Simulation summary

Within DFT (r2SCAN), the (110) surface of IrCo2Ga (F-43m) (6.2 Å film) is found to have a work function Φ of 4.86 eV.
The (010) surface plane of Zr2VCN2 (Imm2) (film thickness 9.0 Å) was studied in AM05, where its work function Φ equals 2.68 eV.
The (110) surface plane of HfTiNbSi6 (Imm2) (film thickness 4.6 Å) was studied in hybrid DFT (HSE06), where its work function Φ equals 3.97 eV.
Within DFT (LDA), the (11-20) surface plane of InGeTe2 (R-3m) (film thickness 6.4 Å) is found to have a work function Φ of 4.85 eV.
The (100) surface plane of PdPtGe (P4/nmm) (film thickness 9.6 Å) was studied in DFT-PBEsol, where its work function Φ equals 4.91 eV.
The (100) surface plane of NiSnSb (Pmn21) (film thickness 10.3 Å) was studied in DFT (LDA), where its work function Φ equals 4.55 eV.
Within DFT-PBEsol, the (100) surface plane of CrB-type LaGa (film thickness 4.5 Å) is found to have a work function Φ of 2.81 eV.
The (100) surface plane of LaNi9In2 (P4/mbm) (film thickness 8.2 Å) was studied in AM05 (remark: doubtful), where its work function Φ equals 4.27 eV.
Within AM05, a (110) film of ScAuAg (about 7 Å thick) is found to have a work function Φ of 3.63 eV.
The (11-20) surface plane of indium bismuthide (P-6m2) (film thickness 8.6 Å) was studied in optPBE-vdW, where its work function Φ equals 4.27 eV.
Within DFT (r2SCAN), the (10-10) surface plane of BaNiGe2 (R-3m) (film thickness 11.7 Å) is found to have a work function Φ of 3.29 eV.
Within r²SCAN+D3(BJ)-ATM, the (11-20) surface plane of VMoN2 (P-6m2) (film thickness 8.4 Å) is found to have a work function Φ of 4.39 eV.